Calculated properties

* ordered ScRhTe0.5S0.5 (space group P-4m2, No. 115): RPA@r2SCAN enthalpy of mixing ΔH_mix from the F-43m end members ScRhTe and ScRhS 46.27 meV/atom